compound; symmetry; method; result
Ni2O(SO4); C2/m, monoclinic; r2SCAN; "site magnetic moment (max.) 1.64 Bohr magnetons; spontaneous magnetization 0.00 T; min(E_non-FM) − EFM -1.7 meV per magnetic atom"
MnIr3Al2; P-3m1, trigonal; r2SCAN; "site magnetic moment (max.) 3.79 Bohr magnetons; spontaneous magnetization 0.00 T; Fermi-level spin polarization magnitude 0.00 %; min(E_non-FM) − EFM -34 meV per magnetic atom"